Simulation summary

[hybrid DFT (HSE06)] TlNa2PSe4 (I-42m, No. 121), constrained to the Na2TlPS4 lattice: calculated minimum direct energy gap = 2.768 eV, reciprocal of the direction-averaged inverse hole effective mass = 0.513 m_e
[MACE-MPA-0 (machine-learned potential)] In2CoNi9 (P4/mmm): C44 = 102.7 GPa, Voigt-Reuss-Hill Poisson ratio ν_VRH = 0.301, longitudinal wave velocity of the polycrystalline aggregate = 5.433 km s⁻¹, isotropic aggregate VS = 2.899 km s⁻¹, elastic Debye temperature θD = 417.3 K